{"compound": "BaTiO3", "space_group": "I4/m", "method": "r2SCAN", "hole mass (harmonic mean over directions) [m_e]": 2.242}
{"compound": "LaOH", "space_group": "Fddd", "system": "at 12 GPa", "method": "r²SCAN+SOC", "hole mass (harmonic mean over directions) [m_e]": 1.201}
{"compound": "WO3", "space_group": "Im-3", "system": "+3.6% shear strain between [001] and [110]", "method": "PBE", "remark": "doubtful", "hole mass (harmonic mean over directions) [m_e]": 1.896}
{"compound": "Sc2GaAlO6", "space_group": "Cm", "method": "r2SCAN", "remark": "doubtful: two programs disagree under PBEsol", "hole mass (harmonic mean over directions) [m_e]": 1.723}
{"compound": "Sn3GeSi2N8", "space_group": "Imm2", "system": "+3.38% shear strain between [001] and [010]", "method": "mBJ", "hole mass (harmonic mean over directions) [m_e]": 0.934}
{"compound": "AsSbCl3I3", "space_group": "P3", "method": "r²SCAN+D3(BJ)", "hole mass (harmonic mean over directions) [m_e]": 1.477}
{"compound": "Mg3SeTe2", "space_group": "P-6m2", "method": "r2SCAN", "hole mass (harmonic mean over directions) [m_e]": 0.417}
{"compound": "BiAlO3", "space_group": "R3m", "system": "+1.5% uniaxial strain along [11-20], other dimensions held", "method": "AM05", "hole mass (harmonic mean over directions) [m_e]": 1.380}
{"compound": "BiSbS3", "space_group": "C2/m", "method": "TPSS", "hole mass (harmonic mean over directions) [m_e]": 1.835}
{"compound": "MoS2", "system": "free-standing 2D crystal, +4.5% biaxial strain in its plane", "method": "revTPSS", "hole mass (harmonic mean over directions) [m_e]": 1.527, "energy relative to the unstrained cell [meV/atom]": 57.33, "mean in-plane stress, positive in tension [N/m]": 6.544}
{"compound": "YScAl2N4", "space_group": "Pmm2", "method": "LDA", "hole mass (harmonic mean over directions) [m_e]": 0.414}
{"compound": "ordered ZrS0.5Se1.5", "space_group": "C2", "system": "on the lattice of Sn2SSe3", "method": "LAK", "hole mass (harmonic mean over directions) [m_e]": 2.077}
{"compound": "ordered W0.5Mo0.5O2", "space_group": "P-6m2", "system": "-3% biaxial strain in the (0001) plane, other dimensions held", "method": "optB88-vdW", "hole mass (harmonic mean over directions) [m_e]": 0.510, "energy relative to the unstrained cell [meV/atom]": 46.68, "mean in-plane stress, positive in tension [GPa]": -23.26}
{"compound": "YB3O6", "space_group": "Ibam", "system": "+2.4% biaxial strain in the (100) plane, other dimensions held", "method": "r2SCAN", "hole mass (harmonic mean over directions) [m_e]": 2.225, "energy relative to the unstrained cell [meV/atom]": 15.39, "mean in-plane stress, positive in tension [GPa]": 9.845}
{"compound": "ZnGeN2", "space_group": "R-3m", "method": "PBE", "hole mass (harmonic mean over directions) [m_e]": 0.628}
{"compound": "ordered Sn0.75Si0.25O2", "space_group": "Cmmm", "system": "at 10 GPa", "method": "AM05", "hole mass (harmonic mean over directions) [m_e]": 1.471}
{"compound": "GaAlO3", "space_group": "R3m", "system": "+2% biaxial strain in the (0001) plane, other dimensions held", "method": "TPSS", "hole mass (harmonic mean over directions) [m_e]": 0.697, "energy relative to the unstrained cell [meV/atom]": 12.43, "mean in-plane stress, positive in tension [GPa]": 10.27}
{"compound": "PbSnHfTiO6", "space_group": "F-43m", "method": "LAK", "hole mass (harmonic mean over directions) [m_e]": 0.463}
{"compound": "ordered CdS0.5Se0.5", "space_group": "Cm", "method": "PBEsol", "hole mass (harmonic mean over directions) [m_e]": 0.233}
{"compound": "Zn3PbTe4", "space_group": "P63mc", "method": "LDA", "hole mass (harmonic mean over directions) [m_e]": 0.541}
{"compound": "ordered AlP0.25As0.75", "space_group": "Cm", "system": "on the lattice of Ga4PAs3", "method": "AM05", "hole mass (harmonic mean over directions) [m_e]": 0.245}
{"compound": "AsBiSe2Te", "space_group": "R3m", "method": "r²SCAN+D3(BJ)", "hole mass (harmonic mean over directions) [m_e]": 0.279}
{"compound": "BaCaSn2O6", "space_group": "P4/mmm", "method": "PBEsol", "remark": "doubtful", "hole mass (harmonic mean over directions) [m_e]": 1.849}
{"compound": "GaSe", "system": "free-standing 2D crystal", "method": "vdW-DF-cx", "remark": "doubtful", "hole mass (harmonic mean over directions) [m_e]": 2.759}